[PBE] KNaH₂S₂ (Pm), neutral Kᵢ, 36 atoms per supercell, pure elements as reference: formation energy = 0.7 eV
[r²SCAN] LaB6 (Pm-3m), neutral B interstitial, 28-atom cell, B-rich: formation energy = 4.4 eV
[PBE+rVV10L] SnSiC₂ (P6₃mc), neutral V_Si, 32 atoms per supercell, pure elements as reference (remark: doubtful: it includes the strain energy of another functional's geometry): formation energy = 5.5 eV
[PET-OMat-S (machine-learned potential)] TaW₂C₃ (P6̄m2), neutral V_W, 24 atoms per supercell, pure elements as reference: formation energy = 6.6 eV